First-principles data

formula, symmetry, functional, calculated Eg [eV]
monoclinic TiSi3O8, P2, HSE, 6.09
hexagonal WZnN2, P6_3mc, HSE, 0.39
NaCa14Ru(O2)16, Imm2, HSE, 2.71
triclinic Nb4Sc4F27, P-1, HSE, 0.73